Simulation summary

Calculations on the point defect Sc(Cu) in T′-phase La2CuO4 (1 in 5) with r2SCAN+D3(BJ)-ATM yield a D(E) averaged from about 0.4 eV below to about 0.4 eV above EF of 0.090 states/eV per atom. Calculations on the (100) surface plane of AuAsTe (C2/m) (11.5 Å film) with r2SCAN meta-GGA yield an E_surf of 0.37 J/m². Calculations on the neutral point defect Vac(Ta) in TaNbN2 (P-3m1) (36-atom cell) with GGA-PBEsol yield a D(E) averaged from about 0.4 eV below to about 0.4 eV above EF of 0.335 states/eV per atom. With GGA-PBEsol, we obtain for the (001) surface plane of FeSbSe (P21/c) (11.3 Å film) (remark: doubtful) an E_surf of 1.06 J/m².